crystal & symmetry & system & functional & remark & surface energy [J/m2] \\
\hline
hexagonal Pt$_{2}$Fe (10$\bar{1}$0) surface & No. 189 & 12.7-Å-thick slab & DFT (r2SCAN) & - & 1.89 \\
tetragonal Ni$_{2}$Pt$_{3}$Co$_{2}$Fe (110) surface & No. 99 & 5.7-Å-thick slab & SevenNet-0 (machine-learned potential) & - & 2.02 \\
monoclinic BiLaO$_{4}$ (001) surface & No. 15 & 6.2-Å-thick slab & MACE-MPA-0 (machine-learned potential) & - & 0.83 \\
cubic Pt$_{3}$Yb (111) surface & No. 221 & 4.7-Å-thick slab & hybrid DFT (HSE06) & doubtful: it includes the strain energy of another functional's geometry & 1.19 \\
orthorhombic Co$_{3}$Mn$_{2}$Ta (010) surface & No. 65 & 6.2-Å-thick slab & PBEsol+SOC & - & 2.56 \\
rhombohedral TiLu$_{2}$MgO$_{6}$ (11$\bar{2}$0) surface & No. 148 & 10.9-Å-thick slab & HISS & doubtful: it includes the strain energy of another functional's geometry & 1.23 \\
rhombohedral ordered Hg$_{0.75}$Zn$_{0.25}$Te (11$\bar{2}$0) surface & No. 160 & 4.5-Å-thick slab & PBEsol+D3 & doubtful: it includes the strain energy of another functional's geometry & 0.40 \\
monoclinic indium(III) oxide (001) surface & No. 12 & 19.8-Å-thick slab & DFT (LDA) & doubtful: it includes the strain energy of another functional's geometry & 1.10 \\
orthorhombic Zn$_{6}$Ca$_{5}$Sr (100) surface & No. 65 & 7.8-Å-thick slab & DFT (r2SCAN) & - & 0.74 \\
tetragonal Ni$_{4}$PtFeMn$_{4}$ (110) surface & No. 99 & 4.1-Å-thick slab & hybrid DFT (HSE06) & doubtful: it includes the strain energy of another functional's geometry & 1.68 \\
orthorhombic Zn$_{5}$Pt$_{6}$Zr (010) surface & No. 65 & 6.0-Å-thick slab & r²SCAN+SOC & doubtful: it includes the strain energy of another functional's geometry & 1.74 \\
orthorhombic CuGeNO (010) surface & No. 26 & 13.5-Å-thick slab & PET-OMAD-S (machine-learned potential) & - & 1.42 \\
tetragonal Pt$_{2}$RhTi$_{3}$ (110) surface & No. 123 & 8.0-Å-thick slab & r²SCAN+SOC & doubtful: it includes the strain energy of another functional's geometry & 2.18 \\
orthorhombic Al$_{2}$Ba$_{3}$Ge$_{2}$ (100) surface & No. 71 & 8.6-Å-thick slab & DFT (PBEsol) & - & 0.79 \\
Sc5SnTe5 & C2/m & (100) surface, 12.2 Å film & hybrid DFT (HSE06) & doubtful: it includes the strain energy of another functional's geometry & 1.02 \\
orthorhombic La$_{2}$Sr$_{2}$O$_{5}$ (001) surface & No. 64 & 10.2-Å-thick slab & r²SCAN+D3(BJ)-ATM & - & 1.56 \\
hexagonal molybdenum digermanide (0001) surface & No. 180 & 9.0-Å-thick slab & TPSS & doubtful: it includes the strain energy of another functional's geometry & 1.58 \\
rhombohedral CuAu$_{2}$Sr (10$\bar{1}$0) surface & No. 166 & 5.1-Å-thick slab & SevenNet-l3i5 (machine-learned potential) & - & 0.70 \\
tetragonal SnAg$_{4}$ (101) surface & No. 87 & 10.6-Å-thick slab & DFT (PBEsol) & - & 0.98 \\
AuRhO2 & P63/mmc & (10-10) surface, 13.3 Å film & r²SCAN+D3(BJ) & - & 1.48 \\
body-centered cubic strontium (111) surface & - & 8.1-Å-thick slab & WC & - & 0.74 \\
orthorhombic ordered MgS$_{0.5}$Se$_{0.5}$ (010) surface & No. 59 & 16.0-Å-thick slab & DFT (LDA) & doubtful: it includes the strain energy of another functional's geometry & 0.59 \\
monoclinic InPt$_{2}$Y (010) surface & No. 11 & 8.7-Å-thick slab & SOGGA & doubtful: it includes the strain energy of another functional's geometry & 1.56 \\
tetragonal Zn$_{2}$Ag$_{2}$Ba (100) surface & No. 139 & 9.4-Å-thick slab & WC & - & 0.94 \\
tetragonal rubidium calcium fluoride (100) surface & No. 127 & 12.5-Å-thick slab & PET-MAD-S 1.6 (machine-learned potential) & - & 0.61 \\
trigonal ordered Ba$_{0.5}$Sr$_{0.5}$PtGa (11$\bar{2}$0) surface & No. 164 & 8.7-Å-thick slab & r²SCAN+SOC & doubtful: it includes the strain energy of another functional's geometry & 0.85 \\
AuBi2Sb & R-3m & (10-10) surface, 5.0 Å film & DFT (LDA) & doubtful: it includes the strain energy of another functional's geometry & 0.44 \\
La2ScTe2S2 & I4/mmm & (100) surface, 7.2 Å film & MACE-MPA-0 (machine-learned potential) & - & 0.45 \\
monoclinic TiAl$_{2}$PbO$_{6}$ (001) surface & No. 15 & 5.5-Å-thick slab & vdW-DF-C09 & doubtful: it includes the strain energy of another functional's geometry & 1.08 \\
KRb2At3(11-20) surface & P-3m1, trigonal & slab thickness = 10.4 Å & DFT (r2SCAN) & - & 0.18 \\
Ca5PdAu4 & P4/mmm & (110) surface, 5.0 Å film & PET-OMAD-S (machine-learned potential) & - & 0.58 \\
Sc4IrCu2In & R-3m & (11-20) surface, 11.6 Å film & PET-OMat-S (machine-learned potential) & - & 1.14 \\